Relaxed structures from a DFT study of Zn on Hf's site near the interface of amorphous HfO2 on amorphous InGa3Zn2O8

They can include metastable forms and reference structures, such as a clean host or a free molecule. Learned potentials proposed many of the starting structures, and made any amorphous part.

A periodic cell (Ga60Hf79In20O320Zn41, charge +1, net moment 1 μB), relaxed in HSE06:
520
Lattice="11 11 0 -11 11 0 0 0 25.96" pbc="T T T"
Ga 0.817 16.039 0.074
Ga 0.82 4.748 0.162
O 6.023 8.766 0.381
O 0.59 12.401 0.377
O 0.569 1.278 0.46
Ga -9.209 9.448 0.55
Ga 1.757 9.327 0.575
O 4.528 5.73 0.719
O -6.514 10.998 0.693
O 3.956 11.003 0.677
O 4.433 16.795 0.722
O -0.734 5.78 0.919
O 0.374 8.11 0.906
O 3.366 8.394 0.885
O -7.61 8.493 0.89
Zn 4.643 12.881 0.879
O -0.822 17.132 0.878
O 0.297 19.364 0.92
Zn -6.185 12.909 1.045
In -1.246 2.332 1.091
In -1.248 13.489 1.117
O -3.25 9.962 1.26
O 1.807 5.478 1.629
O -3.859 5.758 1.635
O 1.732 16.614 1.589
Zn -3.959 7.89 1.715
Zn -3.67 11.832 1.682
Zn 7.217 12.055 1.703
O -3.819 16.844 1.708
In -1.222 9.753 1.844
Zn 6.911 7.83 1.899
Ga 4.603 9.706 1.895
In -1.126 20.789 1.915
O -9.856 10.419 2.029
O 1.075 10.38 1.967
Zn 5.58 15.596 2.012
Ga -6.465 9.787 2.115
Ga 1.377 12.305 2.101
Zn -5.297 15.541 2.088
Ga -9.587 12.301 2.196
O -7.835 13.014 2.195
O 3.098 13.086 2.167
O -4.727 13.628 2.163
O 6.032 13.574 2.216
Ga 0.444 17.863 2.215
Ga 0.517 6.745 2.257
O -2.065 7.703 2.319
O 0.551 3.011 2.394
In 3.451 6.702 2.429
O 0.568 14.033 2.426
In 3.411 17.808 2.439
O -2.147 3.676 2.456
Ga -2.124 5.6 2.474
O 9.202 11.745 2.474
O -1.62 11.865 2.458
O -2.282 19.079 2.498
O 6.21 10.638 2.568
O -2.071 14.754 2.607
Ga -2.153 16.621 2.578
Zn 2.603 3.825 2.692
Zn 2.516 14.901 2.668
O -5.792 8.067 2.832
O 5.148 7.951 2.913
O -5.179 11.062 3.002
O 1.753 7.849 3.103
O 1.684 18.875 3.127
O 4.141 15.936 3.331
O 4.216 4.86 3.366
O 3.54 10.186 3.408
O -0.421 5.763 3.513
O -7.605 10.155 3.529
Zn 7.438 14.075 3.54
O -0.47 16.851 3.481
Ga 1.701 9.667 3.682
Zn -6.908 12.004 3.729
Zn 3.826 12.07 3.734
Zn -3.413 13.818 3.661
Ga -9.458 9.674 3.783
Ga 0.135 4.043 3.894
Ga 0.08 15.109 3.877
O -0.856 9.626 3.969
O 1.228 11.707 4.078
O -9.871 11.79 4.132
O -0.666 20.647 4.055
O -2.83 5.992 4.258
Ga 6.698 10.55 4.32
O -2.848 17.082 4.323
O 1.87 4.22 4.549
In -2.03 7.926 4.478
Ga -4.231 10.64 4.487
In -0.9 11.75 4.472
O 1.806 15.403 4.532
In 10.025 11.774 4.602
In -2.061 19.035 4.59
Ga 5.343 7.783 4.748
Ga -5.607 7.869 4.703
O -3.955 8.867 4.696
O 3.396 6.8 4.895
O 6.95 8.83 4.863
O -2.959 11.971 4.941
O 3.48 17.924 4.877
O -0.739 13.949 5.045
O -0.807 2.965 5.052
O 7.985 11.656 5.108
O -4.373 14.551 5.112
O 6.563 14.603 5.071
Ga 3.416 16.059 5.141
Ga 3.438 4.966 5.172
O -7.299 12.987 5.269
O 3.554 13.135 5.253
O 1.612 9.255 5.515
Ga -3.784 5.204 5.574
O 5.537 11.266 5.582
Ga -3.793 16.184 5.577
O 1.621 20.305 5.624
O -5.091 6.456 5.722
O 5.834 6.36 5.763
O -5.118 11.251 5.977
In -9.079 12.291 6.037
In 1.833 12.327 6.038
Ga 2.669 7.922 6.117
Zn 5.069 13.894 6.134
Zn -5.909 13.889 6.189
Ga 2.765 19.024 6.154
O 4.463 8.605 6.333
O -1.304 7.92 6.429
O -6.432 8.699 6.355
O -0.185 11.334 6.535
O -1.288 18.939 6.499
O -0.14 0.39 6.632
Zn -0.004 9.329 6.614
Zn 0.016 20.366 6.73
Ga -0.485 3.467 6.805
Ga 7.113 11.658 6.826
Ga -3.534 12.109 6.767
Ga -0.592 14.422 6.808
O 4.066 15.539 6.809
O 4.048 4.482 6.855
Ga 4.6 10.351 6.874
Ga -6.249 10.387 7.108
O -0.405 5.239 7.195
O 1.161 2.768 7.283
O -3.023 5.18 7.266
O 2.968 11.031 7.338
O -3.022 16.165 7.276
O -0.443 16.171 7.264
Zn -5.333 7.26 7.414
Zn 5.649 7.254 7.421
O -7.949 11.037 7.404
O 1 13.67 7.364
O 6.352 13.218 7.486
Ga -1.843 6.609 7.598
O -4.669 13.312 7.59
O -1.919 13.321 7.58
Ga -1.845 17.593 7.624
O 1.998 7.435 7.734
O 2.068 18.399 7.723
O -1.707 2.488 7.771
O 8.422 10.732 7.835
O -2.676 10.755 7.775
O 5.986 10.482 8.074
O -3.589 7.64 8.239
O 7.406 7.61 8.238
Ga -1.073 11.635 8.189
Ga 9.907 11.774 8.225
Zn 0.928 5.87 8.319
Zn 0.937 16.885 8.294
In -3.292 3.559 8.639
O 0.405 9.817 8.636
O -5.199 10.397 8.598
In -3.319 14.606 8.693
Ga 4.218 15.689 8.734
O 0.468 20.767 8.686
Ga 4.208 4.652 8.775
Ga -3.546 9.412 8.845
Ga 7.521 9.384 8.811
O -6.445 6.659 8.889
O 4.537 6.655 8.889
Ga 2.203 10.345 8.876
Ga -8.772 10.351 8.911
Zn 1.782 2.656 9.03
Zn 1.776 13.682 9.041
Zn 5.437 12.609 9.117
O 3.776 13.892 9.137
O -0.793 6.884 9.22
Zn -5.506 12.502 9.187
O -7.214 13.861 9.182
O -0.787 17.88 9.226
Ga 2.856 7.394 9.436
O 3.506 9.193 9.512
O 6.033 15.623 9.49
Ga 2.864 18.39 9.458
O 2.374 5.463 9.614
O -7.527 9.177 9.597
O -4.99 15.644 9.555
O 2.386 16.453 9.606
Ga -0.266 8.686 9.986
O -9.035 11.79 9.986
O 1.954 11.776 9.96
O -1.087 11.998 10.02
Ga -0.243 19.686 10.026
O -2.041 9.319 10.115
O 8.972 9.286 10.144
O 9.897 11.976 10.093
O -3.82 13.066 10.11
O 7.141 13.057 10.094
In -4.655 6.625 10.165
In 6.328 6.65 10.155
O 6.405 8.934 10.367
O -2.14 4.155 10.477
O -4.571 8.827 10.483
O -2.135 15.171 10.456
O 1.375 7.872 10.591
O 4.785 11.639 10.604
O 1.358 18.811 10.62
Ga -1.445 5.86 10.69
Ga 4.809 9.844 10.743
Ga -6.131 9.866 10.708
Ga -1.45 16.881 10.697
O 1.11 3.154 10.765
O -6.144 11.684 10.787
O 1.145 14.146 10.783
Ga -2.678 11.943 11.002
Ga 8.28 11.943 11.019
Zn 0.481 11.44 11.117
O -2.85 6.857 11.172
Zn -10.504 11.456 11.155
In -7.643 12.993 11.2
In 3.334 12.98 11.183
O -2.878 17.871 11.159
Ga 1.846 4.798 11.422
Ga 1.867 15.809 11.416
Zn -3.736 14.482 11.585
Zn 7.267 14.491 11.572
O 3.548 4.026 11.697
O -0.015 5.348 11.704
Ga -3.039 8.808 11.663
Ga 7.933 8.833 11.656
O 3.557 14.994 11.705
O -0.021 16.324 11.696
O 0.098 9.6 11.847
O -5.883 6.647 11.855
O 5.122 6.694 11.854
O 0.131 20.61 11.864
In -0.713 3.135 12.028
In -0.698 14.153 12.034
O -3.291 10.692 12.191
O 7.642 10.696 12.204
O -6.484 9.362 12.42
O 4.521 9.35 12.435
Ga 4.744 5.077 12.511
Ga 1.149 8.047 12.49
O -2.601 13.1 12.497
O 8.376 13.093 12.513
Ga 4.75 16.04 12.533
Ga 1.163 19.044 12.501
O 2.121 6.353 12.829
O 0.03 12.293 12.81
O 2.126 17.316 12.82
O 0.058 1.312 12.865
O -8.116 11.968 12.947
O 2.881 11.964 12.927
O -4.777 15.116 12.983
O 6.253 15.113 13.002
Zn -5.285 8.04 13.168
Zn 5.718 8.029 13.224
O 1.337 3.779 13.325
O 7.611 8.258 13.344
O 1.296 14.735 13.345
O -0.387 7.425 13.426
O -3.386 8.261 13.356
O -0.39 18.414 13.405
Zn -0.585 10.419 13.465
Zn -0.552 21.412 13.49
Zn -7.553 10.216 13.672
Zn 3.444 10.218 13.663
O -1.243 4.177 13.826
O -1.279 15.206 13.807
Hf 0.265 5.537 13.881
Hf 0.265 16.531 13.87
Hf 1.652 2.016 14.081
O 2.111 8.631 14.07
Hf -3.555 11.801 14.064
Hf 7.448 11.8 14.107
Hf 1.592 12.955 14.083
O 2.133 19.618 14.063
O 4.314 5.273 14.356
O 4.315 16.236 14.376
Zn -2.043 7.515 14.516
Zn -2.061 18.49 14.509
Hf 3.182 6.933 14.716
O -2.053 10.683 14.715
O 8.953 10.678 14.723
O -5.217 13.021 14.703
O 5.765 13.034 14.732
Hf 3.207 17.932 14.695
O -6.035 7.919 14.96
O 4.929 7.948 14.988
Hf -5.287 15.011 15.047
O -10.477 10.68 15.114
O 0.542 10.784 15.071
Hf 5.748 15.019 15.068
O -4.854 10.604 15.26
O 6.132 10.617 15.287
O -2.5 13.131 15.314
O 1.678 5.681 15.379
O 8.537 13.121 15.356
O 1.679 16.704 15.365
O -7.855 13.519 15.469
O 3.046 13.451 15.493
O -0.898 5.934 15.634
O -7.719 10.61 15.598
O 3.306 10.579 15.552
O -3.686 16.041 15.584
O -0.919 16.946 15.61
O -3.657 5.034 15.653
O 0.42 13.194 15.735
O 0.536 2.107 15.766
Hf -1.836 4.082 15.822
Hf -1.876 15.09 15.79
O -2.977 7.92 16.142
Hf -1.046 11.849 16.094
Hf 10.001 11.822 16.115
Hf -6.335 11.976 16.1
Hf 4.593 11.998 16.097
O -3.032 18.921 16.139
Hf -9.4 9.438 16.233
Hf 1.568 9.442 16.169
Hf -4.788 8.834 16.398
Hf 6.162 8.861 16.449
O 2.72 7.675 16.613
O 2.796 18.703 16.578
O 0.012 8.095 16.745
O 0.027 19.073 16.745
O -0.011 4.057 17.043
Hf 1.9 3.008 17.12
Hf 0.692 6.178 17.105
Hf 1.812 13.956 17.142
O 5.411 14.922 17.067
O -5.556 14.954 17.058
O -0.054 15.116 17.059
Hf 0.685 17.161 17.079
O -5.426 7.106 17.534
O 10.12 10.338 17.487
O -0.91 10.384 17.505
O 5.497 7.162 17.559
O -5.001 12.186 17.602
O 5.888 12.169 17.625
O -2.507 4.187 17.744
O -2.551 15.308 17.713
Hf -1.858 19.488 17.715
Hf -4.098 5.504 17.85
Hf -1.851 8.471 17.771
O -7.443 12.863 17.846
Hf -4.158 16.605 17.826
O -1.411 1.733 17.922
O -6.037 9.634 17.882
O -3.505 9.651 17.921
O 7.5 9.702 17.915
O 2.151 10.081 17.899
O 3.451 12.849 17.881
O -1.479 12.87 17.851
O 2.197 4.824 18.012
O 4.95 9.656 17.984
O 2.168 15.774 18.003
O -8.963 10.016 18.073
Hf -7.172 7.938 18.395
Hf 3.669 8.035 18.462
O 1.004 12.744 18.549
O 1.165 1.822 18.561
O -2.736 6.778 18.681
O -2.735 17.884 18.698
Hf -5.682 13.814 18.81
Hf 5.216 13.794 18.822
Hf -0.864 3.54 18.926
O -0.222 5.683 18.928
Hf -0.964 14.692 18.907
O -0.234 16.792 18.939
O 1.748 18.39 18.875
O 1.65 7.46 18.998
Hf -4.549 10.921 19.208
Hf 6.342 10.906 19.208
Hf -0.907 11.473 19.217
Hf 10.002 11.257 19.306
Hf 2.608 11.484 19.325
Hf -8.309 11.576 19.282
O 6.193 15.603 19.505
O -4.877 15.729 19.455
O -0.87 8.351 19.573
O 3.9 17.291 19.604
O -0.811 19.608 19.58
O 3.833 6.404 19.675
O 6.854 13.01 19.79
O -4.055 13.079 19.806
Hf 1.766 5.558 19.945
O -6.343 11.889 19.925
Hf 1.801 16.566 19.913
O 4.542 11.939 20.001
O -7.62 9.2 20.085
O 3.198 9.379 20.112
O 0.742 10.739 20.149
O -2.584 10.786 20.106
O 8.275 10.755 20.192
O -2.082 4.433 20.295
O -10.252 10.784 20.297
O 0.71 14.909 20.343
O -2.146 15.594 20.265
Hf 1.179 19.755 20.265
O -1.058 1.954 20.419
O 0.763 3.82 20.361
O -1.18 13.124 20.448
O -6.773 14.425 20.446
O 4.108 14.467 20.424
Hf -1.531 6.43 20.458
Hf 0.94 8.731 20.524
Hf -1.542 17.598 20.452
O -4.794 9.746 20.926
O 6.001 9.778 20.965
O -8.55 12.557 21.107
O 2.249 12.625 21.131
Hf 4.724 5.323 21.205
Hf 7.477 14.315 21.191
Hf 4.704 16.324 21.235
O 0.456 17.958 21.223
O 0.402 6.723 21.287
O -2.904 7.652 21.342
Hf -3.391 14.308 21.263
O -2.993 18.8 21.335
Hf 0.599 2.111 21.526
Hf 0.463 13.325 21.59
O 2.662 16.758 21.738
O 2.657 5.568 21.768
Hf -2.805 9.608 21.796
Hf 4.255 9.042 21.907
Hf -6.518 9.095 21.854
Hf 7.811 9.758 21.918
O -4.409 4.941 22.021
O -5.724 7.206 22.005
O 5.226 7.196 22.016
O -0.661 9.43 21.958
Hf -6.755 13.047 22.038
Hf 4.087 13.025 21.992
O -4.361 15.958 22
O 2.231 8.401 22.174
O 2.168 19.711 22.177
O -0.884 20.553 22.317
O -1.851 16.823 22.402
O -1.889 5.679 22.536
O -6.659 11.008 22.521
O 4.091 10.976 22.535
O -4.746 13.202 22.509
O 6.086 13.214 22.462
O -2.374 2.768 22.774
O -2.291 13.92 22.923
O -6.729 15.018 22.933
O 4.125 14.994 22.882
Hf -3.8 17.724 22.903
Hf -3.759 6.682 22.974
O 0.465 3.301 23.131
Hf 1.597 6.71 23.098
O 0.412 14.565 23.142
Hf 1.623 17.896 23.102
O 0.603 0.812 23.18
O -1.559 19.907 23.222
O 0.368 11.993 23.272
O -3.831 8.733 23.438
Zn -9.81 10.024 23.402
O 7.872 11.145 23.42
O -2.271 10.724 23.477
O 6.867 8.727 23.588
Hf -1.32 4.197 23.767
Hf -0.266 10.12 23.783
Hf -1.384 15.535 23.866
O 0.324 8.124 23.993
O -6.733 8.985 24.015
O -7.734 12.746 24.002
O 3.039 12.761 24.031
O 4.142 8.951 24.057
Hf 7.082 13.056 24.245
O 0.725 19.37 24.315
Hf -3.846 13.283 24.411
O 0.238 16.945 24.412
O 3.093 17.416 24.366
O 0.276 5.7 24.491
O -5.242 5.968 24.476
O 5.812 6.078 24.502
O 3.09 6.365 24.457
Hf -6.843 10.95 24.58
Hf 3.729 10.9 24.565
O -2.519 17.636 24.639
Hf 1.289 1.994 24.686
O -4.784 11.357 24.674
Hf 1.175 13.309 24.676
Hf 4.103 4.466 24.834
O -2.624 6.673 24.793
Hf 4.12 15.508 24.772
O 1.731 10.236 24.944
O 5.752 11.423 24.86
O -2.96 3.784 24.954
O -2.999 15.035 25.017
Hf -3.44 9.908 25.108
Hf 7.27 10.057 25.052
O -8.819 10.58 25.12
Hf 4.603 7.493 25.331
Hf -0.888 18.669 25.294
Hf -0.842 7.283 25.389
Hf -6.397 7.487 25.355
O -5.566 14.023 25.427
O 5.379 14.066 25.412
O 2.267 14.936 25.434
O -0.352 3.382 25.496
O 2.306 3.745 25.464
O -1.385 9.38 25.467
O -0.377 14.659 25.565
Zn -3.781 5.33 25.733
Zn -3.757 16.586 25.791
O -4.749 8.426 25.948
O 8.989 9.33 25.925
O 8.039 12.112 25.937
O -2.74 12.431 25.91
